DFT results

Within DFT-HSE06, WRh₃ (Pm3̄m, #221) is found to have a theoretical E_gap of 0.00 eV. MgLi₂SiS₄ (I4̄2m, #121) was studied in PET-OMat-S (machine-learned potential), where its average volume per atom equals 20.3 Å3/atom. A neutral Hf interstitial in Hf4S5Te3 (Pm) (24-atom cell) was studied in r²SCAN+D3(BJ), where its greatest distance moved by any host atom equals 0.180 Å. Ag substituting for Rh in BaRh2Zn (R-3m) (6.25% Ag) was studied in DFT-PBEsol, where its density of states within about 0.4 eV of the Fermi energy equals 0.642 states/eV per atom. The (100) surface of In2GaTe2Se (Imm2) (8.4 Å film) was studied in DFT-r2SCAN, where its vacuum work function equals 4.65 eV. The point defect V_Ti[0] (site 1 of 2) in Ti₃CoS₆ (R3̄, #148) (supercell size: 30 atoms) was studied in DFT-PBEsol (remark: doubtful), where its spin polarization near E_F equals -0.21 % and its net spin magnetisation per cell equals 0.238 Bohr magnetons. The point defect Br_Se in a sheet of Sn₂Te₂Se (1 of 7 replaced) was studied in DFT-PBEsol, where its vacuum work function equals 4.82 eV. Bi₂Sb₂STe₅ (P2/m, #10) was studied in PET-OMAD-S+D3(BJ) (machine-learned potential), where its average volume per atom equals 29.1 Å3/atom. Within BEEF-vdW, the point defect Se_S (site 2 of 2) in Cu₂HgSnS₃Te (Cm, #8) (1 of 12 replaced) (remark: doubtful: it includes the strain energy of another functional's geometry) is found to have a substitution energy of 0.09 eV. Ni substituting for Al in purple plague (AuAl2) (Fm-3m) (1 in 16) was studied in DFT-r2SCAN, where its substitution energy equals 1.43 eV. A sheet of Ta2MoS5Se was studied in r²SCAN-L (remark: doubtful), where its vacuum work function equals 5.85 eV. Within PET-OMat-S (machine-learned potential), the point defect V_Cd[0] in Cd₄AsSe₂I (I4̄2m, #121) (32-atom cell, μ_i = μ_i(pure element)) is found to have a defect formation energy of 2.17 eV. Si substituting for As (site 3 of 3) in Ca2TiNi3As4 (C222) (1 in 12) was studied in DFT (LDA) (remark: doubtful: the average over energy may be far from the value at the Fermi level itself, and can even change the other way), where its density of states within about 0.4 eV of the Fermi energy equals 0.500 states/eV per atom. Within OFR2, Hf4CN (Cmmm) is found to have a density of states within about 0.2 eV of the Fermi energy of 0.441 states/eV per atom. the (100) LaMn₂GeSi surface (I4mm, #107) (4.0-Å-thick slab) was studied in DFT-PBEsol, where its magnetic moment per atom equals 1.01 μB/atom. the (112̄0) YLuO₃ surface (R3c, #161) (8.5-Å-thick slab) was studied in DFT-HSE06, where its ionization potential (IP) equals 6.52 eV. Within MS-PBEl, the point defect Au_Pd in Ta₃Pd (Pm3̄n, #223) (1 of 8 replaced) (remark: doubtful: it includes the strain energy of another functional's geometry) is found to have a substitution energy of 0.36 eV. NbCuAl (I4mm, #107) was studied in MN15-L, where its density of states within about 0.4 eV of the Fermi energy equals 0.384 states/eV per atom. The point defect V_Mn[0] in MnRh₅ (P4/mmm, #123) (supercell size: 48 atoms) was studied in DFT-r2SCAN, where its average outward breathing displacement of the defect's nearest neighbours equals -0.031 Å and its greatest distance moved by any host atom equals 0.088 Å. A neutral S-on-Te antisite (site 2 of 2) in W2S3Te (P3m1) (36-atom cell) was studied in DFT-PBEsol, where its theoretical energy gap between occupied and unoccupied states equals 0.033 eV. Within DFT-r2SCAN, the (010) Nb₃WMo₆ surface (P2₁/m, #11) (9.0-Å-thick slab) is found to have a surface energy γ of 2.90 J/m2. The point defect Si_Al in AgAlSe₂ (P4₂/m, #84) (1 of 8 replaced) was studied in DFT-HSE06 (remark: doubtful: it includes the strain energy of another functional's geometry), where its substitution energy equals 2.97 eV. The point defect V_Ni[0] in LaNi₂Al₃ (P6/mmm, #191) (54-atom cell, μ_i = μ_i(pure element)) was studied in PET-OMat-S (machine-learned potential), where its defect formation energy equals 1.36 eV. Within PET-OMat-S+D3(BJ) (machine-learned potential), AlInGa₆Te₆S₂ (Cm, #8) is found to have a VRH shear modulus G of 16.52 GPa, a Young's modulus (Voigt–Reuss–Hill average) of 41.33 GPa, a highest Gamma-point phonon wavenumber of the calculated cell of 374.5 cm^-1, a ΔH_mix relative to InGa₃Te₃S (P3m1) and AlGa₃Te₃S (P3m1) of -8.631 meV per atom and a VRH Poisson's ratio of 0.251. The point defect Ga_Cu in infinite-layer SrCuO₂ (1 of 8 replaced) was studied in PBEsol+DMFT, where its maximum long-time d-shell magnetic moment in the paramagnetic phase equals 0.579 Bohr magnetons and its maximum instantaneous local moment of a d shell equals 0.923 Bohr magnetons. CdHg2C3N6 (C2/m) was studied in DFT-PBEsol (remark: doubtful), where its reciprocal of the direction-averaged inverse hole effective mass equals 0.720 m₀. Ba₂MgAs₂ (Cmc2₁, #36) was studied in DFT-HSE06, where its average volume per atom equals 32.7 Å3/atom. Within DFT-PBEsol, CaNiSi2 (Cmcm) is found to have a bulk modulus of 103 GPa. Within TM, the point defect V_Ir[0] (5-fold site) in NpIr₂Si₂ (P4/nmm, #129) (supercell size: 40 atoms) (remark: not the ground state) is found to have a density of states within about 0.4 eV of the Fermi energy of 0.990 states/eV per atom, a spin polarization near E_F of 46.80 %, a net spin magnetisation per cell of 27.84 Bohr magnetons and a largest local spin magnetic moment μ_spin of 3.420 Bohr magnetons. the (110) HfAuAg surface (P4/mmm, #123) (5.0-Å-thick slab) was studied in SOGGA, where its vacuum work function equals 4.43 eV. Within r²SCAN+rVV10, the point defect Na_Nb (site 2 of 2) in NbSe₂ (P6₃/mmc, #194) (1 of 12 replaced) (remark: doubtful: it includes the strain energy of another functional's geometry) is found to have a substitution energy of 2.69 eV. Within DFT-r2SCAN, Ga₃Al₅N₇P (P3m1, #156) is found to have a lattice parameter along the a axis of 3.205 Å and a lattice constant c of 21.12 Å.